First-principles data

Co4GaGe3 in R3, No. 146, (11-20)-oriented surface / RPBE / E_surf: 1.18 J m⁻²
FeSi4P4 in P1, No. 1, (100)-oriented surface, spin polarization neglected / r²SCAN / E_surf: 1.43 J m⁻²
MnRh2O4 in Fd-3m, No. 227, (311)-oriented surface / r²SCAN+U (remark: may be polar) / E_surf: 1.75 J m⁻²
α-Ta3P, (210)-oriented surface / r²SCAN / E_surf: 2.58 J m⁻²
Sr4CoO6 in R-3c, No. 167, (12-32)-oriented surface, spin polarization neglected / r²SCAN+rVV10 (remark: perhaps lowered by a distortion) / E_surf: 1.21 J m⁻²
CdIn4As4Se in R3m, No. 160, (11-20)-oriented surface / r²SCAN / E_surf: 0.54 J m⁻²
LiLaO2 in P21/c, No. 14, (11-1)-oriented surface / r²SCAN / E_surf: 0.79 J m⁻²
CdIn4Bi4S in R3m, No. 160, (11-20)-oriented surface / r²SCAN+rVV10 / E_surf: 0.37 J m⁻²